| Compound | Space group | Method | Result |
|---|---|---|---|
| TiTaPt6 | P4/mmm | r2SCAN meta-GGA | mean spins with what they induce (Ti) 0.73 μB |
| PdMnS4 | Imma | r2SCAN meta-GGA | mean spins with what they induce (Mn) 2.98 μB |
| EuBeH4 | Pnma | r2SCAN+U | mean spins with what they induce (Eu) 7 μB |
| Fe2BaAsP | I4mm | r2SCAN meta-GGA | mean spins with what they induce (Fe) 2.91 μB |
| GaPdF5 | Immm | r2SCAN meta-GGA | mean spins with what they induce (Pd) 2 μB |
| HfTiMn2 | P4/mmm | r2SCAN meta-GGA | mean spins with what they induce (Mn) 1.79 μB |
| TlPbMnCl5 | C2/c | r2SCAN+U+rVV10 | mean spins with what they induce (Mn) 5 μB |
| Ca4CoO6 | R-3c | r2SCAN+U | mean spins with what they induce (Co) 1 μB |